Sr-Pd-Ga compound SrPd4Ga6 in P-6m2, No. 187 by r2SCAN -> field gradient Vzz (Sr) -3.39 ×10²¹ V/m², field gradient's asymmetry (Sr) 0.00, quadrupole coupling size (Sr) 25.0 MHz, highest NQR line (Sr) 4.17 MHz
calcium cobalt oxide Ca5CoO6 in C2/m, No. 12 by r2SCAN+U -> mean spins with what they induce (Co) 3 μB
KH4F5 in I4_1/a, No. 88 by r2SCAN -> volume 12.3 Å³/atom
La2Cu2As3O in P21/m by r2SCAN -> mean Bader basin volume (La) 20.6 Å³, mean Bader basin volume (Cu) 13.6 Å³, mean Bader basin volume (As) 25.0 Å³, mean Bader basin volume (O) 13.2 Å³